DFT results

compound  symmetry  system  method  remark  result
MoWS₂Se₂  P6̄m2  -  DFT (r2SCAN)  -  hole conductivity effective mass (directional harmonic mean) 0.714 m0
InAgTe₂  P4̄2₁m  +4.5% biaxial strain parallel to (100), zero out-of-plane strain  DFT (PBE)  doubtful  density of states within about 0.2 eV of the Fermi energy 0.377 states/eV per atom
NaBaTiBiO₆  F4̄3m  under 12 GPa pressure  PBE+U  -  cell volume per atom 12.7 Å³ per atom
AsGaB₂N₄  Pm  -  MACE-MPA-0 (machine-learned potential)  without LO-TO splitting  maximum zone-center phonon frequency (no LO-TO splitting) 856 cm^-1
GaAl4P3As2  Imm2  +3% biaxial strain in the (001) plane  GFN1-xTB (tight binding)  -  strain energy 10.80 meV atom⁻¹; avg. in-plane stress (+ = tension) 2.548 GPa
K₂WAgF₆  Fm3̄m  -  DFT (PBEsol)  -  cell volume per atom 17.4 Å³ per atom
HfZrO4  P21/c  -  DFT (PBEsol)  -  cell volume per atom 12.6 Å³ per atom
ordered Sn₀.₇₅Ge₀.₂₅O₂  Pmmm  -  rigid-ion Morse (force field)  -  cell volume per atom 11.3 Å³ per atom
ordered CdSe₀.₈Te₀.₂  I4̄m2  -  Stillinger-Weber (force field)  without LO-TO splitting  maximum zone-center phonon frequency (no LO-TO splitting) 256 cm^-1
BaAl₂HfO₆  P4/mmm  under 6 GPa pressure  DFT (PBE)  -  unit-cell edge length a 3.730 Å; unit-cell edge length c 7.429 Å; density ρ 7.482 g/cm3; ⟨dNN⟩ 1.991 Å; Ba-site bond length averaged over the 12 nearest neighbours 2.773 Å
SrAl₂HfO₆  Imm2  uniaxial [100] strain of -4.5%  DFT-LDA  -  calculated lowest direct bandgap 3.969 eV
TaNbN  Cm  -  DFT (PBEsol)  -  cell volume per atom 13.1 Å³ per atom
Ti₂HfCN₂  P3m1  uniaxial [0001] strain of +3%  PET-OMAD-S (machine-learned potential)  -  cell volume per atom 10.4 Å³ per atom
HfTaAlC  P3̄m1  P3̄m1 chemical order, 0% hetero-pairs  DFT (r2SCAN)  -  cell volume per atom 15.3 Å³ per atom
BaNi₂AsBi  I4mm  -  DFT (PBEsol)  -  formation enthalpy -0.48 eV per atom
GeSi5N8  Pm  -3.6% biaxial strain in the (001) plane  HSE06@PBE  -  calculated bandgap energy 5.55 eV